{"compound": "rhombohedral Nb₂CuAl₃", "space_group": "#166", "method": "r2SCAN, from the optical spectrum", "plasma energy of the free electrons [eV]": 1.98}
{"compound": "orthorhombic MnGaAl", "space_group": "#38", "method": "r2SCAN, from the optical spectrum", "plasma energy of the free electrons [eV]": 3.18}
{"compound": "cubic CoSnSi", "space_group": "#216", "method": "r2SCAN, from the optical spectrum", "plasma energy of the free electrons [eV]": 5.82}
{"compound": "CuAl2-type Zr₂Ni", "method": "r2SCAN, from the optical spectrum", "plasma energy of the free electrons [eV]": 3.07}
{"compound": "LiBa5Nb4O15", "space_group": "R-3m", "method": "r2SCAN, from the optical spectrum", "plasma energy of the free electrons [eV]": 1.46}
{"compound": "rhombohedral TmTa₂Fe₉", "space_group": "#166", "method": "r2SCAN, from the optical spectrum", "plasma energy of the free electrons [eV]": 2.87}
{"compound": "WC-type molybdenum mononitride", "space_group": "#187", "method": "r2SCAN, from the optical spectrum", "plasma energy of the free electrons [eV]": 7.80}
{"compound": "cubic Y₄Ir₇Ge₆", "space_group": "#229", "method": "r2SCAN, from the optical spectrum", "plasma energy of the free electrons [eV]": 2.52}
{"compound": "tetragonal BaAu₃Sn₄", "space_group": "#123", "method": "r2SCAN, from the optical spectrum", "plasma energy of the free electrons [eV]": 4.90}
{"compound": "hexagonal Ru₅Ir", "space_group": "#189", "method": "r2SCAN+rVV10, from the optical spectrum", "plasma energy of the free electrons [eV]": 7.78}
{"compound": "SrLaBi", "space_group": "I4/mmm", "method": "r2SCAN+rVV10, from the optical spectrum", "plasma energy of the free electrons [eV]": 3.06}
{"compound": "1T-silicon ditelluride", "method": "r2SCAN, from the optical spectrum", "plasma energy of the free electrons [eV]": 3.62}
{"compound": "HgTi3N2", "space_group": "P63/mmc", "method": "r2SCAN, from the optical spectrum", "plasma energy of the free electrons [eV]": 2.46}
{"compound": "ScZr3", "space_group": "P63/mmc", "method": "r2SCAN, from the optical spectrum", "plasma energy of the free electrons [eV]": 3.17}
{"compound": "Ca4LaTe5", "space_group": "I4/m", "method": "r2SCAN, from the optical spectrum", "plasma energy of the free electrons [eV]": 2.57}
{"compound": "antiperovskite Tm₃InN", "method": "r2SCAN+rVV10, from the optical spectrum", "plasma energy of the free electrons [eV]": 3.38}